Q: What does HSE give for RhAsS (Pmn21)?
A: The calculated min. direct gap is 1.79 eV and the calculated SOC-corrected band gap is 0.77 eV.
In experiments on RhAsS (phase not stated), the band gap is 1.2 eV.

Task: estimate the r²SCAN result for Ca₂La₂Pd₃ (R3̄m).
Answer: unscreened Drude ħω_p 3.43 eV, lowest principal unscreened plasma frequency 2.99 eV, ħω of the lowest plasmon 10.63 eV, LSPR quality factor −ε′/ε″ (λ = 633 nm) 0.38, solar energy absorption of an opaque layer 44 % and daylight transmission at 10 nm thickness 39 %

Q: What does r²SCAN give for AgAu₄ (Immm)?
A: The elastic stiffness constant C11 is 185 GPa, the elastic stiffness constant C12 is 134 GPa, the elastic stiffness constant C13 is 115 GPa, the elastic stiffness constant C22 is 164 GPa, the elastic stiffness constant C23 is 134 GPa and the elastic stiffness constant C33 is 187 GPa.

Task: estimate the r2SCAN+U result for 6H-B Ba₃NiSb₂O₉.
Answer: E(VB) − E(VB−1) in the spin channel of the valence-band maximum 0.00 eV